1. RuV₇ (No. 139), -1.5% [001] uniaxial strain: DFT (PBEsol) density of electronic states g(E) within roughly 0.2 eV on either side of the Fermi level 1.054 states/eV per atom, elastic strain energy 2.089 meV/atom, uniaxial stress (tension positive) -3.562 GPa
2. Hf₄C₂GeZn (No. 187): DFT (r2SCAN) density of electronic states g(E) within roughly 0.2 eV on either side of the Fermi level 0.375 states/eV per atom
3. MoRu2Al6 (Fmmm), +1% biaxial strain in the (001) plane: DFT (PBEsol) density of electronic states g(E) within roughly 0.2 eV on either side of the Fermi level 0.709 states/eV per atom, elastic strain energy 2.566 meV/atom, avg. in-plane stress (+ = tension) 2.679 GPa
4. V₂CSb (No. 194), under biaxial strain of +4.5% in the (0001) plane, other dimensions fixed: DFT (LDA) density of electronic states g(E) within roughly 0.2 eV on either side of the Fermi level 1.017 states/eV per atom